hexagonal La2O3 in P-3m1, Ge substituting for O (6-fold site), 1 in 18 / MACE-MPA-0 (machine-learned potential) / energy of substitution 7.0 eV
tetragonal HfTi4N4 in I4/m, bismuth-for-titanium substitution (Bi_Ti), 1 in 16 / GGA-PBEsol / energy of substitution 8.0 eV
eitelite Na2MgC2O6, boron-for-carbon substitution (B_C), 1 in 8 / LDA (remark: doubtful: it includes the strain energy of another functional's geometry) / energy of substitution -0.5 eV
Ta2Te3, chlorine-for-tellurium substitution (Cl_Te) (site 2 of 3) in a sheet, 1 in 18 / PET-OMat-S (machine-learned potential) / energy of substitution -1.1 eV